formula & symmetry & system & method & remark & result & experiment \\
\hline
GeSi3O8 & Cmmm & - & WC & - & calculated direct band gap 3.894 eV & - \\
MgCdZn₂Te₂S₂ & Cm & - & r2SCAN & - & average volume per atom 26.2 Å3/atom & - \\
wurtzite BeTe & P6₃mc & 4 GPa & r2SCAN & - & length of lattice vector a 3.909 angstrom; unit cell dimension c 6.465 angstrom; mass per unit volume 5.305 g cm⁻³; average nearest-neighbor distance 2.401 angstrom; min. Be–1NN distance 2.401 angstrom; longest Be–neighbour distance in the first coordination sphere 2.411 angstrom & BeTe (F-43m) at ambient pressure: density = 5.09 g/cm³ \\
TiO₂ & Ibam & - & PBEsol & - & low-frequency dielectric constant 7.6 & TiO2 (rutile, P42/mnm): static permittivity = 100 (ceramic) \\
LaYSbC₂ & I4mm & - & r2SCAN & doubtful & DOS within ~0.2 eV of EF 0.348 states/eV per atom & - \\
TaW₃Mo₄ & Pmmm & +1.5% (100) biaxial strain, out-of-plane dimension fixed & EAM (force field) & - & strain energy 14.16 meV per atom; ⟨σ∥⟩ (tension positive) 9.218 GPa & - \\
Y₂ZnGa & Immm & - & r2SCAN & - & DOS within ~0.4 eV of EF 0.569 states/eV per atom; highest Gamma-point phonon wavenumber of the calculated cell 190.1 1/cm & - \\
Li₂CdSnS₃Se & Cm & - & HSE06 & without LO-TO splitting & highest phonon wavenumber at q = 0 (without LO–TO splitting) 361 1/cm & - \\